When CuAsP (space group P21/c) is calculated with r2SCAN, the density-of-states mass of conduction electrons is 0.64 m0, the conduction-band effective DOS at 300 K is 1.3e+19 cm⁻³, the gap to the next-higher conduction band is 0.34 eV, the hole mass is 0.53 m0, the valence band DOS mass is 1.8 m0 and the effective valence band density of states (300 K) is 6.3e+19 cm⁻³.
We ran r2SCAN on potassium Kurrol's salt (KPO3) (space group P21/c) and found that its density-of-states mass of conduction electrons is 0.55 m0, its conduction-band effective DOS at 300 K is 1e+19 cm⁻³, its gap to the next-higher conduction band is 0.61 eV, its hole mass is 32 m0, its valence band DOS mass is 18 m0 and its effective valence band density of states (300 K) is 1.8e+21 cm⁻³.